r2SCAN run on TaNb2PO10 (Pm), on the lattice of TaNb2VO10 finished: average nearest-neighbor distance ⟨d_NN⟩ = 1.781 Å, ⟨d⟩ from the P site to its 5 NNs = 1.739 Å
MACE-MPA-0 (machine-learned potential) run on h-tungstia (P6/mmm) finished: shear modulus (VRH average) = 97.62 GPa, E_Hill = 244.2 GPa, elastic stiffness constant C11 = 333.1 GPa, elastic stiffness constant C12 = 91.57 GPa, elastic stiffness constant C13 = 26.59 GPa, elastic stiffness constant C33 = 524.4 GPa
AM05 run on CoNiCu (C2) finished: volume = 11 Å³ per atom
MACE-MPA-0 (machine-learned potential) run on ordered Mg0.2Hg0.4Zn0.4S (Imm2) finished: volume = 23 Å³ per atom
rev-vdW-DF2 run on MnHfO2Br2 (Pmm2), +1.2% uniaxial deformation along [010] (remark: doubtful) finished: harmonic mean of the directional hole effective masses = 1.678 m_0
PBE+U run on EuTa2Nb4O16 (Amm2) finished: volume = 13 Å³ per atom
SCAN run on Cd2PCl (P3m1), using the Hg2PCl cell parameters finished: calculated VBM–CBM gap = 0.0 eV
PBE run on magnesium carbodiimide (MgCN2) (R-3m) finished: volume = 11 Å³ per atom
PBE run on ScY (R-3m) finished: volume = 28 Å³ per atom
PET-OMat-S (machine-learned potential) run on PdCoB2 (I-4m2) finished: volume = 9 Å³ per atom
PBE run on ordered Hf0.5Ti0.5C (Pmmn) finished: density of states at the Fermi energy = 0.148 states/eV per atom
r2SCAN+SOC run on ordered W0.125Mo0.875N (P3m1) finished: density of states within about 0.4 eV of the Fermi energy = 0.358 states/eV per atom
PBEsol run on LaGaPb (P63/mmc) finished: mass density = 8.616 g/cm^3, average nearest-neighbor distance ⟨d_NN⟩ = 2.939 Å, lattice parameter along the a axis = 4.664 Å, cell parameter along the c axis = 8.508 Å, ⟨d⟩ from the Ga site to its 3 NNs = 2.693 Å
PBE0@PBE run on Ca4Bi2O (I4/mmm), -1.5% uniaxial deformation along [001] finished: calculated VBM–CBM gap = 2.1 eV
PET-OMAD-S (machine-learned potential) run on chalcopyrite CuBS2 finished: volume = 14 Å³ per atom
PET-OMat-S (machine-learned potential) run on HfTaFe4 (P6_3mc), +0.75% (0001) biaxial strain finished: volume = 14 Å³ per atom
optB88-vdW run on Ti3Co3Ge2Si (P-6) finished: volume = 14 Å³ per atom
PBE run on Li4NbO4 (I4/m) finished: density of states within about 0.2 eV of the Fermi energy = 0.030 states/eV per atom
PBE run on Pb2NbTiO6 (P4/mmm) finished: density of states within about 0.2 eV of the Fermi energy = 0.255 states/eV per atom, maximum site-projected spin moment = 0.057 μ_B, spin polarization near the Fermi level = 2.81 %
SCAN run on Ti4AlSi3 (I4/mmm) (remark: doubtful: it includes the strain energy of another functional's geometry) finished: enthalpy of formation = -0.5 eV per atom
LAK run on Co15Al4 (P4/mmm) (remark: doubtful: it includes the strain energy of another functional's geometry) finished: enthalpy of formation = 0.0 eV per atom
PBEsol run on ordered Mg0.25Zn0.75O (Amm2) finished: volume = 12 Å³ per atom
PBEsol run on Au2Bi (P6_3/mmc) finished: mass density = 15.71 g/cm^3, average nearest-neighbor distance ⟨d_NN⟩ = 2.869 Å, lattice parameter along the a axis = 5.064 Å, cell parameter along the c axis = 5.738 Å, ⟨d⟩ from the Bi site to its 11 NNs = 3.095 Å; vs measured: Au2Bi (maldonite, Fd-3m): density 15.6 g/cm³
PBEsol run on Nb2VN3 (Immm), at 3 GPa finished: volume = 10 Å³ per atom